Computed values

## the gas-phase reaction MoCl5 + cyclo[OSiH2OSiH2OSiH2] → Mo(OSiH2OSiH2OSiH2Cl)Cl4, second reactant: a molecular model of a siloxane ring of three Si; surface modeled: silica
ωB97X-D3(BJ) results
Mo-Cl distance (reacting bond in the first reactant): 2.28 Å
Mo-Cl Mayer bond order (reacting bond in the first reactant): 1.13
Hirshfeld charge on the Mo in the first reactant: 0.65 e
Si-O distance (reacting bond in the second reactant): 1.64 Å
Si-O Mayer bond order (reacting bond in the second reactant): 1.11
Hirshfeld charge on the Si at the reaction site in the second reactant: 0.51 e

## gas-phase reaction MoCl<sub>5</sub> + HCOOH → Mo(HCOO)Cl<sub>4</sub> + HCl
ωB97X-D3(BJ) results
Mo-Cl distance (reacting bond in the first reactant): 2.28 Å
Mo-Cl Mayer bond order (reacting bond in the first reactant): 1.13
Hirshfeld charge on the Mo in the first reactant: 0.65 e
H-O distance (reacting bond in the second reactant): 0.97 Å
H-O Mayer bond order (reacting bond in the second reactant): 0.95

## the gas-phase reaction MoCl5 + Si(NH2)(OSiH3)3 → Mo(NHSi(OSiH3)3)Cl4 + HCl, second reactant: a molecular model of an amino group on oxide; surface modeled: silicon oxynitride
ωB97X-D3(BJ) results
Mo-Cl distance (reacting bond in the first reactant): 2.28 Å
Mo-Cl Mayer bond order (reacting bond in the first reactant): 1.13
Hirshfeld charge on the Mo in the first reactant: 0.65 e
H-N distance (reacting bond in the second reactant): 1.01 Å
H-N Mayer bond order (reacting bond in the second reactant): 0.93

## reactant-side complex (MoCl<sub>5</sub> + Si(NH<sub>2</sub>)<sub>4</sub> → Mo(NH<sub>2</sub>)Cl<sub>4</sub> + SiCl(NH<sub>2</sub>)<sub>3</sub>, gas phase), doublet; second reactant: a molecular model of an amino group; surface modeled: silicon nitride
ωB97X-D3(BJ) results
Mo-Cl distance (bond that the reaction breaks): 2.30 Å
Mo-Cl Mayer bond order (bond that the reaction breaks): 1.08
Si-N distance (bond that the reaction breaks): 1.81 Å
Si-N Mayer bond order (bond that the reaction breaks): 0.84
Mo-N distance (bond that the reaction forms): 2.27 Å
Mo-N Mayer bond order (bond that the reaction forms): 0.51

## prereaction complex for gas-phase formation of MoO<sub>2</sub>(CH<sub>3</sub>O)Cl and HCl from MoO<sub>2</sub>Cl<sub>2</sub> and CH<sub>3</sub>OH by protonolysis, singlet
ωB97X-D3(BJ) results
Mo-Cl distance (bond that the reaction breaks): 2.30 Å
Mo-Cl Mayer bond order (bond that the reaction breaks): 0.91
H-O distance (bond that the reaction breaks): 0.97 Å
H-O Mayer bond order (bond that the reaction breaks): 0.94
Mo-O distance (bond that the reaction forms): 2.41 Å
Mo-O Mayer bond order (bond that the reaction forms): 0.24

## gaseous MoClBr2⁺, triplet, cation of: dibromochloromolybdenum
ωB97X-D3(BJ) results
Mo-Cl distance: 2.151 Å
shortest Mo-Br distance (center to ligand): 2.289 Å
longest Mo-Br distance (center to ligand): 2.305 Å
Br-Mo-Br angle: 113 degrees
smallest Br-Mo-Cl angle: 118 degrees
largest Br-Mo-Cl angle: 129 degrees

## transition state (MoCl<sub>5</sub> + Si(OH)(OSiH<sub>3</sub>)<sub>3</sub> → Mo(OSi(OSiH<sub>3</sub>)<sub>3</sub>)Cl<sub>4</sub> + HCl, gas phase), doublet path; second reactant: a molecular model of a lone silanol; surface modeled: silica
ωB97X-D3(BJ) results
Mo-Cl distance (breaking bond): 2.62 Å
Mo-Cl Mayer bond order (breaking bond): 0.59
H-O distance (breaking bond): 1.28 Å
H-O Mayer bond order (breaking bond): 0.30
Mo-O distance (forming bond): 1.97 Å
Mo-O Mayer bond order (forming bond): 0.66

## post-reaction complex of the abstraction MoCl<sub>5</sub> + SiH<sub>3</sub> → MoCl<sub>4</sub> + SiH<sub>3</sub>Cl in the gas phase, triplet
ωB97X-D3(BJ) results
Mo-Cl distance (bond that the reaction breaks): 2.70 Å
Mo-Cl Mayer bond order (bond that the reaction breaks): 0.34
Si-Cl distance (bond that the reaction forms): 2.10 Å
Si-Cl Mayer bond order (bond that the reaction forms): 0.95

## gas-phase ligand substitution of MoCl<sub>4</sub> with SiH<sub>3</sub>N(CH<sub>3</sub>)<sub>2</sub>, giving Mo(N(CH<sub>3</sub>)<sub>2</sub>)Cl<sub>3</sub> and releasing SiH<sub>3</sub>Cl
ωB97X-D3(BJ) results
Mo-Cl distance (reacting bond in the first reactant): 2.22 Å
Mo-Cl Mayer bond order (reacting bond in the first reactant): 1.12
Hirshfeld charge on the Mo in the first reactant: 0.61 e
Si-N distance (reacting bond in the second reactant): 1.72 Å
Si-N Mayer bond order (reacting bond in the second reactant): 1.11
Hirshfeld charge on the Si in the second reactant: 0.34 e

## MoOCl<sub>4</sub> + SiH<sub>2</sub>Cl<sub>2</sub> → MoH(O)Cl<sub>3</sub> + SiHCl<sub>3</sub> TS (ligand exchange, gas phase), singlet path
ωB97X-D3(BJ) results
Mo-Cl distance (breaking bond): 2.54 Å
Mo-Cl Mayer bond order (breaking bond): 0.62
Si-H distance (breaking bond): 1.58 Å
Si-H Mayer bond order (breaking bond): 0.50
Mo-H distance (forming bond): 1.83 Å
Mo-H Mayer bond order (forming bond): 0.40

## gaseous MoClBr⁺, quartet, cation of: bromochloromolybdenum
ωB97X-D3(BJ) results
Mo-Cl distance: 2.160 Å
Mo-Br distance: 2.294 Å
Br-Mo-Cl angle: 128 degrees

## ligand-exchange pathway from MoF<sub>6</sub> + TiCl<sub>4</sub> to MoClF<sub>5</sub> + TiCl<sub>3</sub>F in the gas phase
ωB97X-D3(BJ) results
Mo-Cl distance (new bond in the first product): 2.24 Å
Mo-Cl Mayer bond order (new bond in the first product): 1.19
Hirshfeld charge on the Mo in the first product: 1.06 e
Ti-F distance (new bond in the second product): 1.73 Å
Ti-F Mayer bond order (new bond in the second product): 1.03
Hirshfeld charge on the Ti in the second product: 0.52 e

## gas-phase reaction MoCl5 + SiF(OH)(OSiH3)2 → Mo(OSiF(OSiH3)2)Cl4 + HCl, second reactant: a molecular model of a silanol beside a fluoride; surface modeled: silica
ωB97X-D3(BJ) results
Mo-Cl distance (reacting bond in the first reactant): 2.28 Å
Mo-Cl Mayer bond order (reacting bond in the first reactant): 1.13
Hirshfeld charge on the Mo in the first reactant: 0.65 e
H-O distance (reacting bond in the second reactant): 0.96 Å
H-O Mayer bond order (reacting bond in the second reactant): 0.93

## product complex (PC) for the ligand exchange MoCl<sub>4</sub>(g) + Al(CH<sub>3</sub>)<sub>3</sub>(g) → Mo(CH<sub>3</sub>)Cl<sub>3</sub>(g) + Al(CH<sub>3</sub>)<sub>2</sub>Cl(g), triplet
ωB97X-D3(BJ) results
Mo-Cl distance (bond that the reaction breaks): 2.54 Å
Mo-Cl Mayer bond order (bond that the reaction breaks): 0.54
Al-C distance (bond that the reaction breaks): 4.07 Å
Al-C Mayer bond order (bond that the reaction breaks): 0.00
Mo-C distance (bond that the reaction forms): 2.06 Å
Mo-C Mayer bond order (bond that the reaction forms): 1.18

## gaseous MoCl(NCMe)2⁺, quintet, cation of: bis(acetonitrile)chloromolybdenum
ωB97X-D3(BJ) results
Mo-Cl distance: 2.272 Å
shortest Mo-N distance (center to ligand): 2.087 Å
longest Mo-N distance (center to ligand): 2.159 Å
smallest Cl-Mo-N angle: 110 degrees
largest Cl-Mo-N angle: 158 degrees
N-Mo-N angle: 92 degrees

## product-complex minimum on the gas-phase potential energy surface for MoCl<sub>5</sub> + SiH(NH<sub>2</sub>)<sub>3</sub> → MoHCl<sub>4</sub> + SiCl(NH<sub>2</sub>)<sub>3</sub>, doublet; second reactant: a molecular model of a hydride on nitride; surface modeled: silicon nitride
ωB97X-D3(BJ) results
Mo-Cl distance (bond that the reaction breaks): 4.13 Å
Mo-Cl Mayer bond order (bond that the reaction breaks): 0.00
Si-H distance (bond that the reaction breaks): 2.70 Å
Si-H Mayer bond order (bond that the reaction breaks): 0.00
Mo-H distance (bond that the reaction forms): 1.64 Å
Mo-H Mayer bond order (bond that the reaction forms): 0.90